{"formula": "RhAl thermal ALD on Al/Rh-terminated RhAl(110) using sequential pulses of [RhCl(CO)₂]2, Al(CH₃)₂Cl and H₂", "case": "doses: 10 Pa for 2 s then 100 Pa for 10 s then 100 Pa for 10 s, with 5 s purges", "xc": "a mean-field microkinetic model on r2SCAN+rVV10//rev-vdW-DF2 (worse than guessing on published processes)", "remark": "this model missed its lab check; growth from the precursor alone may be false; the model has no sink for the precursor's carbon, so any that stays limits growth; unlimited, CVD-like growth from an endless supply of gas; the amount may depend on the film's assumed reach", "net Al deposition per ALD cycle at 400 °C [atoms/nm²]": 97, "net Rh deposition per ALD cycle at 400 °C [atoms/nm²]": 93}
{"formula": "the reaction Al(CH3)F2* → Al(CH3)F* + F* on Al/Ni-terminated NiAl(110)", "xc": "rev-vdW-DF2", "remark": "this method missed its lab check", "activation energy (Ea) relative to the adsorbed reactant state [eV]": 0.71, "ETS − E(gas-phase reactant) [eV]": -1.03}
{"formula": "In–Bi pair (neutral atoms, isolated)", "case": "unrestricted formalism, lowest electronic state obtained", "xc": "scalar-relativistic r2SCAN", "total spin squared ⟨S²⟩ at an interatomic distance of 0.9 Å": 2.00, "total spin squared ⟨S²⟩ at an interatomic distance of 1 Å": 0.00, "total spin squared ⟨S²⟩ at an interatomic distance of 1.1 Å": 0.00, "total spin squared ⟨S²⟩ at an interatomic distance of 1.2 Å": 0.00, "total spin squared ⟨S²⟩ at an interatomic distance of 1.3 Å": 0.00, "total spin squared ⟨S²⟩ at an interatomic distance of 1.4 Å": 0.00}
{"formula": "gas-phase dissociation GaMe2(O2CH)⁻ (rearranged) → GaMe2⁻ + O2CH", "xc": "ωB97M-V//ωB97X-D3(BJ)", "remark": "not checked against measurements", "dissociation energy D_0 [eV]": 4.14}
{"formula": "one additional O atom incorporated in an amorphous W₂C matrix", "case": "in one cell, at the most stable site, with nearby atoms W 2.12, W 2.17, W 2.18, W 2.18, W 2.23 Å away, without zero-point energy", "xc": "r2SCAN", "remark": "not checked against measurements; a learned potential made the glass", "absorption energy per atom at the most stable site relative to triplet-state O₂ gas [eV]": -2.43}
{"formula": "IrAl", "sg": "No. 221", "case": "free-standing (110) slab, 0.64 nm thick,, 3-layer slab", "xc": "r2SCAN", "relaxed d_1,2 (top layer = 1) [Å]": 2.109, "relaxed d_2,3 (top layer = 1) [Å]": 2.109}
{"formula": "Sc-doped wurtzite GaN with Sc on 41.7% of cation sites", "case": "(0001) film, εxx = εyy = 0%, single SQS cell (Ga₂₈Sc₂₀N₄₈), lowest unconstrained switching pathway found, 48 f.u. switched", "xc": "LDA", "remark": "not checked against measurements", "ferroelectric switching barrier [meV per formula unit]": 74.0}
{"formula": "otherwise H-covered 4H-SiC(0001) with bilayer steps", "case": "reaction H2O(g) → OH* + H* (dissociative adsorption; OH goes to the Si atom and H to the C atom) at an atom of a step's edge and a top atom bonded to it (bare C and bare Si), 2.62 nm² cell", "xc": "rev-vdW-DF2//r2SCAN+rVV10", "remark": "not checked against measurements", "adsorption energy of the reactant before it reacts (negative values mean binding) [eV]": -1.12, "energy of the product relative to the separated reactants [eV]": -3.75}
{"formula": "SiGe (F-43m) with Bi on 1.56% of the Si sites (3.7×10²⁰ cm⁻³)", "case": "ordered alloy, periodic array of neutral dopants, at the undoped r2SCAN lattice, no spin-orbit coupling", "xc": "r2SCAN", "remark": "the same calculation in HSE06 missed its lab check", "calculated bandgap shift upon doping, measured between the host-like band edges [eV]": -0.027}
{"formula": "gas-phase reaction Ba(OMe)2 → BaH(OMe) + HCHO", "xc": "ωB97M(2)//PBE0-D3(BJ)", "remark": "not checked against measurements", "enthalpy change of the reaction at 298 K [kJ/mol]": 252.0}
{"formula": "interstitial S in the Al(111) subsurface", "case": "2.0 sulfur atoms per nm², in the most stable of the sites lying up to 2.15 Å under the surface", "xc": "rev-vdW-DF2", "remark": "a host atom moved far off its site", "max. host atom displacement [Å]": 1.29, "host strain energy E_strain [eV]": 1.38}
{"formula": "amorphous HfF4", "case": "ligand transfer F* + Hhfac → hfac* + HF, which hands hfac to a top Hf atom (originally bonded to 6 F), 1.39 nm² cell", "xc": "HSE06-D3(BJ)//r2SCAN+rVV10", "remark": "r2SCAN+rVV10 missed its lab check on barriers; a lower path may exist; one site of one small amorphous model; the saddle may be that of another motion", "Ea from the adsorbed state [eV]": 1.46, "relative energy of the transition state, with the separated reactants as zero [eV]": 0.19, "backward barrier from the adsorbed product state [eV]": 0.02}
{"formula": "NH₃-covered Si/Ti-terminated Ti₅Si₃(0001)", "case": "1.44 nm² surface supercell", "xc": "RPBE//rev-vdW-DF2", "remark": "not checked against measurements; the program warned about an electronic state", "average E_ads at 0.7 adsorbates/nm², negative for exothermic adsorption [eV]": -0.83}
{"formula": "isolated K atom on substrate-free 1H-MoSe₂ single layer with two side-by-side through-thickness Se divacancies", "xc": "HSE06+rVV10 on r2SCAN+rVV10 geometries", "remark": "not checked against measurements", "through-plane migration barrier across the sheet from the landing site [eV]": 1.35}
{"formula": "cubic zinc(II) sulfide", "case": "Hᵢ-Hᵢ associate, lowest-energy configuration for each charge state", "xc": "r2SCAN", "remark": "not checked against measurements", "lowest eigenvalue of the elastic dipole tensor in charge state 0 (positive for lattice expansion) [eV]": 3.0, "intermediate principal elastic dipole component, charge 0 (sign convention: positive = expansive) [eV]": 3.6, "highest principal component of the elastic dipole tensor, P_max (charge state 0, positive for expansion of the host) [eV]": 3.6}
{"formula": "WC-type zirconium monotelluride", "case": "DFT-r2SCAN optimised crystal structure", "xc": "LAK + Boltzmann transport with a constant mean free path", "remark": "not checked against measurements; its Fermi surface is small, so slight doping could change this greatly", "orbital magnetoresistance with the field perpendicular to the current (three-axis average, field × mean free path = 100 T nm) [%]": 2.8, "orbital magnetoresistance with the field perpendicular to the current (three-axis average, field × mean free path = 1000 T nm) [%]": 130, "orbital magnetoresistance with field parallel to current (average of three axes, B times mean free path = 100 T nm) [%]": 0.57, "orbital magnetoresistance with field parallel to current (average of three axes, B times mean free path = 1000 T nm) [%]": 6.1}
{"formula": "the aqueous conversion of [Ru(C3H5O3)(H2O)4]²⁺ (octahedral, doublet, ligand bound by 1 alcohol OH and 1 carboxyl O, protonated at coordinated alcohol O) to [Ru(C3H5O3)(H2O)5]²⁺ (octahedral, doublet, ligand bound by 1 alcohol O, protonated at carboxyl O)", "case": "balanced by liquid water; ligand, in any protonation state: L-lactate", "xc": "ωB97M-V/SMD//B3LYP-D4 with no outer waters", "remark": "not checked against measurements", "standard Gibbs energy difference (products − reactants) at 25 °C [kJ/mol]": 9.1}
{"formula": "gaseous Rh(Me-amd)", "case": "name: (N,N'-dimethylacetamidinato)rhodium", "xc": "r2SCAN-D4//ωB97X-D3(BJ)", "remark": "a ground state's spin is unsure", "Eel(S = 1) − Eel(S = 0) [eV]": 0.05}
{"formula": "Cl–Rh pair (neutral atoms, isolated)", "case": "lowest-lying state found, central collision (b = 0), energy in the centre-of-mass frame", "xc": "scalar-relativistic CCSD(T)", "remark": "not checked against measurements", "distance of closest approach at 1000 eV [Å]": 0.557, "distance of closest approach at 3000 eV [Å]": 0.3815}
{"formula": "an O vacancy near the interface of HfO2/SiO2 on Si(001)", "case": "1.6 Å into the amorphous HfO2 from interface 2, the first interface of SiO2 with HfO2, total charge +1, reaction: H in the O vacancy → the vacancy + H on a nearby anion", "xc": "r2SCAN + transition-state theory with a kT/h prefactor", "remark": "one path at one site in one model; an end point may not be fully relaxed; not checked against measurements", "decadic logarithm of the forward rate constant in 1/s, corrected for zero-point energy, at 125 °C": -23.9, "decadic logarithm of the forward rate constant in 1/s, corrected for zero-point energy, at 400 °C": -8.6, "zero-point-corrected log10 of the reverse reaction rate in s⁻¹ at 125 °C": 6.9, "zero-point-corrected log10 of the reverse reaction rate in s⁻¹ at 400 °C": 9.6}
{"formula": "abstraction reaction Cu(dmap)2(g) + H(g) → Cu(CH₃N(CH₂)CH₂CH(CH₃)O)(dmap)(g) + H₂(g)", "case": "dmap: 1-dimethylamino-2-propoxide", "xc": "r2SCAN-D4//ωB97X-D3(BJ)", "remark": "the same calculation in ωB97M-V missed its lab check on activation energies; spin-contaminated", "activation enthalpy at 298 K relative to the separated reactants on the singlet surface [kJ/mol]": -30.2}
{"formula": "AlCl₃ on hydroxylated wurtzite ZnO(0001) (5.6 bridging OH/nm²)", "case": "non-dissociative adsorption, θ = 0.92 nm⁻²", "xc": "ωB97M-V//r2SCAN+rVV10", "remark": "not checked against measurements; partly dissociated, with a bond stretched by over 18%; the slab has an unscreened polarization field; at best metastable, as a reacted form is lower in r2SCAN+rVV10; a bond of the surface opens", "energy of adsorption from half an isolated Al₂Cl₆ molecule [eV]": -3.27}
{"formula": "removal of N₂ from gaseous Co(CO)(NO)(N₂) to leave Co(CO)(NO)", "xc": "ωB97M-V//ωB97X-D3(BJ)", "remark": "not checked against measurements; spin-contaminated", "bond strength (BDE, 0 K) [eV]": 0.51}
{"formula": "thermal-mode ALD of NiSi₂, step 1 Ni(CO)₄, step 2 SiH₂I₂, on the Si-terminated NiSi₂(111) growth surface", "case": "doses: 10 Pa for 2 s then 100 Pa for 10 s, with 5 s purges", "xc": "a mean-field microkinetic model on optB88-vdW//rev-vdW-DF2 (worse than guessing on published processes)", "remark": "this model missed its lab check; growth from the precursor alone may be false; the model has no sink for the precursor's carbon, so any that stays limits growth; saturation is unsure, as dense layers rebuild the surface; unlimited, CVD-like growth from an endless supply of gas", "net Ni deposition per ALD cycle at 300 °C [atoms/nm²]": 4.4, "net Si deposition per ALD cycle at 300 °C [atoms/nm²]": 8.8, "net Ni deposition per ALD cycle at 400 °C [atoms/nm²]": 5.8, "net Si deposition per ALD cycle at 400 °C [atoms/nm²]": 12}
{"formula": "CaPt5", "sg": "P6/mmm", "xc": "RPBE", "remark": "not checked against measurements", "aa component of the squared intraband plasma frequency, (ħω_p,aa)² [eV²]": 19.9, "cc component of the squared intraband plasma frequency, (ħω_p,cc)² [eV²]": 29.7}
{"formula": "bare Pt(111) surface", "case": "reaction [C2H5O]* + Ru(tmm)(CO)3 → [C2H5O]Ru(tmm)(CO)2* + CO (Ru(tmm)(CO)3 = tricarbonyl(trimethylenemethane)ruthenium) at a full inhibitor layer of ethanol (bound by EtOH → C2H5O* + ½ H2; 4.2 per nm²), A = 1.67 nm², P = 10 Pa", "xc": "transition-state theory on optB88-vdW//r2SCAN+rVV10", "remark": "not checked against measurements; an unconfirmed saddle; the reference layer relaxed to a lower form; with estimated vibrations", "Arrhenius activation energy Ea with the adsorbed state as initial state, T = 250 °C [eV]": 1.52, "log k (base 10, k in s⁻¹) for the surface reaction from the adsorbed state at 250 °C": -2.8, "log10 of the reverse rate constant in s⁻¹ at 250 °C": 9.8, "log10 of the reaction probability at 250 °C": -15.9}
{"formula": "homogeneous gas-phase protolytic reaction between SiF₄ and HCl producing SiClF₃ and HF", "xc": "transition-state theory with Eckart tunneling on CCSD(T)//ωB97X-D3(BJ)", "remark": "the same calculation in ωB97M-V missed its lab check on rates", "log10 k at 100 °C (high-pressure limit, k in cm³ molecule⁻¹ s⁻¹)": -37.0, "log10 k at 200 °C (high-pressure limit, k in cm³ molecule⁻¹ s⁻¹)": -31.9, "log10 k at 300 °C (high-pressure limit, k in cm³ molecule⁻¹ s⁻¹)": -28.4, "log10 k at 400 °C (high-pressure limit, k in cm³ molecule⁻¹ s⁻¹)": -26.0}
{"formula": "amorphous 2:1:1 indium-gallium-zinc oxide", "case": "In atom (bonded to 6 O; to 5 O without the defect; 2.76 Å from the defect) at interstitial H (charge -1; as a hydroxyl; nearest metals In at 2.8 Å, In at 2.8 Å, In at 2.9 Å, In at 3.0 Å and In at 3.1 Å)", "xc": "r2SCAN", "remark": "not checked against measurements; a learned potential made the glass; it may ionize in a larger cell; metals trap two of the electrons, and in HSE06 such forms are almost never as stable as charge +1; includes a lasting rearrangement of the glass; without the cell's charged background, about 0.2 eV higher per unit of positive charge; with the core hole its sign may differ", "In 1s binding energy shift without final-state effects, relative to the In average in the defect-free film [eV]": 0.47, "change in the atom's initial-state In 1s binding energy on introducing the defect [eV]": -0.29}
{"formula": "β-silicon nitride", "sg": "No. 176", "case": "Ir_Si, lowest-energy configuration for each charge state", "xc": "r2SCAN", "remark": "the supercell may bias an open shell's anisotropy; not checked against measurements", "biaxial strain coefficient of the formation energy, (001) plane, tensile strain positive, charge state q = 0 [meV/%]": -165, "lowest slope of formation energy vs. tensile strain among defect orientations, uniaxial stress along [100], charge 0 [meV/%]": -180, "highest slope of formation energy vs. tensile strain among defect orientations, uniaxial stress along [100], charge 0 [meV/%]": 31}
{"formula": "SiHCl on the (211) surface of rhodium", "xc": "optB88-vdW//rev-vdW-DF2", "remark": "the same calculation in rev-vdW-DF2 missed its lab check; some starts fell apart, so it may be short-lived", "formation energy w.r.t. SiH₄(g) + HCl(g) + H₂(g) [eV]": -2.80}
{"formula": "amorphous In-Zn-O with In:Zn = 1:1", "case": "O atom (bonded to 4 In; 3.48 Å from the defect) at an O vacancy (charge +2; the missing O was bonded to 3 In and 1 Zn; nearest metals In at 2.1 Å, Zn at 2.5 Å, In at 2.6 Å, In at 2.6 Å and In at 3.5 Å)", "xc": "r2SCAN", "remark": "not checked against measurements; a learned potential made the glass; includes a lasting rearrangement of the glass; without the cell's charged background, about 0.2 eV higher per unit of positive charge; with the core hole its sign may differ", "O 1s binding energy shift without final-state effects, relative to the O average in the defect-free film [eV]": -0.57, "change in the atom's initial-state O 1s binding energy on introducing the defect [eV]": -0.54}
{"formula": "Ti2CN", "sg": "I41/amd", "case": "Al migration by the vacancy mechanism, an ordered alloy, on Ti's site, paired with a vacancy of Ti", "xc": "optB86b-vdW on r2SCAN geometries", "remark": "not checked against measurements; activation energies built on it missed their lab check", "migration energy for three-dimensional diffusion [eV]": 4.25, "highest transition-state energy among the impurity hops, referenced to the ground-state impurity–vacancy complex [eV]": 2.50}